First-principles data

## Heusler Co$_{2}$NbAl, (1 1 0) surface
r2SCAN+rVV10 results
work function: 4.5 eV

## BaPt$_{5}$Ge$_{2}$ [#71], (0 0 1) surface
r2SCAN meta-GGA results
work function: 2.8 eV

## Ni$_{2}$RhP [#63], (1 3 0) surface, no spin
r2SCAN meta-GGA results
work function: 5.0 eV

## TiV$_{5}$ [#2], (2 1 1) surface
r2SCAN meta-GGA results
work function: 4.4 eV

## Zr$_{2}$CuGe$_{4}$ [#38], (1 0 0) surface
r2SCAN meta-GGA results
work function: 4.2 eV

## Pd$_{4}$InSi [#62], (1 1 4) surface
DFT (PBEsol) results
work function: 4.8 eV

## Ta$_{3}$Al$_{2}$Si$_{4}$ [#70], (1 1 0) surface
r2SCAN meta-GGA results
work function: 4.2 eV

## MgPdTe [#216], (1 1 0) surface
r2SCAN meta-GGA results
work function: 3.9 eV

## Mn3Co4Al [I4/mmm], (104) surface
r2SCAN meta-GGA results
work function: 4.3 eV

## Nb5N6 [P63/mcm], (0001) surface
r2SCAN meta-GGA results
work function: 3.3 eV

## SmGa$_{2}$ [#191], (10-11) surface
r2SCAN meta-GGA results
work function: 4.0 eV

## RaPd3P2 [C2/m], (201) surface
r2SCAN meta-GGA results
work function: 3.2 eV

## Zr$_{5}$CuSn$_{3}$ [#193], (10-10) surface
r2SCAN meta-GGA results
work function: 4.3 eV

## CuHgTe2 [I-42d], (103) surface
r2SCAN meta-GGA results
work function: 5.1 eV

## HfVSi [#129], (1 1 1) surface
r2SCAN meta-GGA results
work function: 4.4 eV

## CsCl-type TiCo, (2 2 1) surface
r2SCAN meta-GGA results
work function: 3.6 eV

## Ta2AuAl3 [P63/mmc], (11-22) surface
r2SCAN meta-GGA results
work function: 4.4 eV

## Sc$_{5}$O$_{7}$ [#2], (2 -1 1) surface
r2SCAN meta-GGA results
work function: 1.4 eV

## NiGa2 [I4/mmm], (114) surface, no spin
r2SCAN+rVV10 results
work function: 4.8 eV

## NiGaSn [#62], (1 0 0) surface, no spin
r2SCAN meta-GGA results
work function: 4.6 eV

## AuAl [#62], (0 1 1) surface
r2SCAN meta-GGA results
work function: 4.2 eV

## Mn$_{12}$Ge$_{5}$ [#87], (1 2 1) surface
r2SCAN meta-GGA results
work function: 3.7 eV

## Pd$_{3}$Au$_{7}$ [#12], (1 0 0) surface
r2SCAN meta-GGA results
work function: 5.0 eV

## Fe$_{5}$GeB$_{2}$ [#140], (1 0 2) surface
r2SCAN meta-GGA results
work function: 4.6 eV

## FeNi5 [C2/m], (101) surface
r2SCAN meta-GGA results
work function: 4.9 eV

## TiWP$_{2}$ [#164], (20-21) surface
r2SCAN meta-GGA results
work function: 4.0 eV

## Nb3O [R-3c], (20-25) surface
r2SCAN meta-GGA results
work function: 3.7 eV

## ScRh$_{3}$Al$_{2}$ [#164], (10-13) surface
r2SCAN meta-GGA results
work function: 4.2 eV

## HgBiSb [#12], (1 0 0) surface
r2SCAN+rVV10 results
work function: 4.2 eV

## YCoNi [#74], (0 3 1) surface
r2SCAN meta-GGA results
work function: 3.3 eV

## Co3Ga2Ge2 [Immm], (114) surface
r2SCAN meta-GGA results
work function: 4.7 eV

## NiPt$_{4}$ [#87], (1 0 0) surface
r2SCAN meta-GGA results
work function: 5.2 eV